Computed values

1. Ba₂FO₃Rh (P4/nmm): r²SCAN + SOC valence spin splitting 0.00 meV, valence spin splitting coefficient α 0.00 eV Å, conduction spin splitting 0.00 meV, conduction spin splitting coefficient α 0.00 eV Å
2. CdHgS₂ (Pmn2₁): r²SCAN+rVV10 electron mass (along a) 0.090 m_e, electron mass (along c) 0.096 m_e, electron mass (along b) 0.098 m_e
3. Co₈RuSe₈ (Fm3̄m), Ru-99 Mossbauer data: DFT-r2SCAN isomer shift against Ru metal (Ru) -0.67 mm/s, quadrupole coupling (Ru) -0.08 mm/s, field gradient Vzz (Ru) -1.05 ×10²¹ V/m², field gradient's asymmetry (Ru) 0.00
4. GaPd₈Sb₂ (C2/m): DFT-r2SCAN formation energy -0.45 eV per atom
5. AmB₃Eu₄O₁₀ (Cm): DFT-r2SCAN volume 14.2 Å³ per atom
6. zirconium digermanide (ZrGe₂) (Fddd): DFT-r2SCAN mean interband ε2 from 800 to 2500 nm 32
7. CuNiSeS (R3m): DFT-r2SCAN field gradient Vzz (Cu) 2.58 ×10²¹ V/m², field gradient's asymmetry (Cu) 0.23, quadrupole coupling size (Cu) 13.7 MHz, highest NQR line (Cu) 6.93 MHz, field gradient Vzz (Ni) 2.49 ×10²¹ V/m², field gradient's asymmetry (Ni) 0.36
8. Co₈HfSc₃ (R3m): DFT-r2SCAN electrons per atom (filled shells, Sc 3d) 2.0, band centre from the Fermi level (filled shells, Sc 3d) -2.27 eV, electrons per atom (filled shells, Hf 5d) 3.2, band centre from the Fermi level (filled shells, Hf 5d) -2.67 eV, electrons per atom (filled shells, Co 3d) 7.8, band centre from the Fermi level (filled shells, Co 3d) -2.45 eV